First-principles data

crystal  case  functional  remark  result
bare TiSi2 (C54) (001)  reaction C2H5O* + H2 → EtOH + H* at a full inhibitor layer of ethanol (bound by EtOH → C2H5O* + H*; 5.1 per nm²), 1.57 nm² surface unit cell  r2SCAN+rVV10  the reference surface relaxed to a lower form; the slab has a lower form; the surface rearranged as it relaxed  Bader charge of the reacting Ti atom at the transition state 1.49 e; Bader charge of the reacting O atom at the transition state -1.15 e
bare TiN(100) surface  reaction Ru(cymene)(chd) → Ru(cymene)* + chd* (Ru(cymene)(chd) = (1,3-cyclohexadiene)(p-cymene)ruthenium) at a full inhibitor layer of bis(dimethylamino)dimethylsilane (bound by SiMe2(NMe2)2 → SiC4H12N* + C2H6N*; 1.1 per nm²), 1.78 nm² surface unit cell  r2SCAN+rVV10  an unconfirmed saddle; other bonds change too  Bader charge of the reacting Ti atom at the transition state 1.79 e; Bader charge of the reacting Ru atom at the transition state 0.32 e